Simulation summary

At the LAK on r2SCAN geometries level, an O atom (bonded to 1 In and 2 Ga; 2.77 Å from the defect) at interstitial H (charge -1; as a hydroxyl; nearest metals Ga at 2.5 Å, In at 2.6 Å, In at 2.7 Å, Ga at 2.8 Å and In at 3.5 Å) in amorphous indium-gallium oxide (2:1 In:Ga) (remark: such values missed their lab check; a learned potential made the glass; it may ionize in a larger cell; metals trap two of the electrons, and in HSE06 such forms are almost never as stable as charge +1; the sign means little, as η is near 1) shows a NQCC C_Q for ¹⁷O of -3.20 MHz.
According to HSE06 on r2SCAN geometries, an O atom (bonded to 3 Ga; 3.55 Å from the defect) at interstitial H (charge -1; as H on metal; nearest metals Ga at 1.7 Å, Ga at 1.8 Å, Ga at 2.8 Å, Ga at 3.0 Å and Ga at 3.6 Å) in amorphous gallium-zinc oxide (5:1 Ga:Zn) (remark: such values missed their lab check; a learned potential made the glass; usually not the lowest form at this charge; includes a lasting rearrangement of the glass) has a NQCC C_Q for ¹⁷O of 3.61 MHz.
At the HSE06 on r2SCAN geometries level, an O atom (neighbours In at 2.17 Å (which has 5 O), In at 2.18 Å (4 O), In at 2.26 Å (6 O), In at 2.30 Å (6 O); 3.77 Å from the defect) at an O vacancy (charge 0; the missing O was bonded to 2 In and 1 Zn; nearest metals In at 1.5 Å, In at 1.9 Å, Zn at 2.1 Å, Zn at 3.6 Å and In at 3.6 Å) in amorphous indium-zinc oxide (2:1 In:Zn) (remark: such values missed their lab check; a learned potential made the glass; includes a lasting rearrangement of the glass) shows a NQCC C_Q for ¹⁷O of -1.53 MHz and an EFG asymmetry parameter η of 0.39.
At the r2SCAN level, an O atom (bonded to 4 Zn; 3.22 Å from the defect) at interstitial H (charge -1; as a hydroxyl; nearest metals Zn at 2.4 Å, Ga at 2.4 Å, Zn at 2.5 Å, Zn at 2.6 Å and Ga at 2.6 Å) in amorphous In-Ga-Zn oxide (In:Ga:Zn = 1:3:6) (remark: such values missed their lab check; a learned potential made the glass; metals trap two of the electrons, and in HSE06 such forms are almost never as stable as charge +1; includes a lasting rearrangement of the glass; the sign means little, as η is near 1) shows a NQCC C_Q for ¹⁷O of -2.42 MHz and an EFG asymmetry parameter η of 0.93.
At the HSE06 on r2SCAN geometries level, an O atom (bonded to 3 Ga; 3.84 Å from the defect) at an O vacancy (charge 0; the missing O was bonded to 3 Ga; nearest metals Ga at 1.5 Å, Ga at 1.6 Å, Ga at 2.1 Å, Ga at 3.2 Å and Ga at 3.4 Å) in Ga2O3 (amorphous) (remark: such values missed their lab check; a learned potential made the glass) shows a NQCC C_Q for ¹⁷O of 6.96 MHz.
At the r2SCAN level, an O atom (bonded to 2 In and 2 Ga; 2.72 Å from the defect) at interstitial H (charge -1; as H on metal; nearest metals Ga at 1.6 Å, Ga at 1.8 Å, Ga at 2.9 Å, Ga at 3.1 Å and In at 3.2 Å) in amorphous indium-gallium oxide (1:2 In:Ga) (remark: such values missed their lab check; a learned potential made the glass; usually not the lowest form at this charge; includes a lasting rearrangement of the glass) shows a NQCC C_Q for ¹⁷O of 2.98 MHz and an EFG asymmetry parameter η of 0.83.
According to r2SCAN with semicore states, an O atom (bonded to 2 Ga and 1 Zn at 1.83 to 1.95 Å) in amorphous InGaZnO_x (In/Ga/Zn molar ratio 2/1/2) (defect-free, quenched sample 5) (remark: such values missed their lab check; a learned potential made the glass) has a NQCC C_Q for ¹⁷O of 3.28 MHz.
At the HSE06 on r2SCAN geometries level, an O atom (bonded to 2 In and 1 Ga; 2.57 Å from the defect) at an O vacancy with one H 2.4 Å away (charge -1; as H on metal; the missing O was bonded to 1 In, 1 Ga and 2 Zn; the metals nearest to the vacant site are In at 1.7 Å, In at 1.9 Å, Ga at 2.5 Å, In at 2.5 Å and In at 3.4 Å) in amorphous InGaZnO_x (In/Ga/Zn molar ratio 3/2/1) (remark: such values missed their lab check; a learned potential made the glass; it may ionize in a larger cell; metals trap two of the electrons, and in HSE06 such forms are almost never as stable as charge +1) shows a NQCC C_Q for ¹⁷O of 5.51 MHz.